Simulation summary

formula, symmetry, system, functional, calculated band gap [eV], measured
RbScS2(11-20) surface, R-3m, 5.7 Å film, HSE06, 2.58, -
Ti2NbRu6Al3, P-3m1, "(10-10) surface, 3.7 Å film", PBEsol, 0.00, -
Ag6InAl(11-20) surface, R-3, 7.6 Å film, HSE06, 0.00, -
YZr2Ga, Cmcm, "(110) surface, 4.2 Å film", r2SCAN, 0.00, -
CoPtPdNi(100) surface, I-4m2, 5.6 Å film, SOGGA, 0.00, -
Ti7Nb3, C2/m, -, HSE06, 0.00, "Ti7Nb3 (phase not stated): band gap 0 eV (a metal, no gap)"
Ru4IrNiAl4(110) surface, P4mm, 6.2 Å film, r2SCAN, 0.00, -
Zn2In3, P4/mbm, "(100) surface, 14.4 Å film", LDA, 0.00, -
Sr2YSbO6(11-20) surface, R-3, 11.7 Å film, rVV10, 2.48, -
Co5Pt2(001) surface, C2/m, 17.1 Å film, HSE06, 0.00, -
BaIrCu(100) surface, C2/m, 21.2 Å film, HSE06, 0.00, -
BaIrGe, P4/nmm, -, HSE06, 0.00, -
Tl5AgO2S, P4/mmm, -, r2SCAN, 0.00, -
MoCoNi2, -, "thin (001)-oriented layer, about 8 Å thick ({0001} on the underlying hexagonal axes), with Pt for the outermost Co", LDA, 0.00, -
K2PdZn2Cl8, C2/m, -, HSE06, 3.37, -
Cd2Pb3Sn3S8, Pmm2, -, r2SCAN, 0.00, -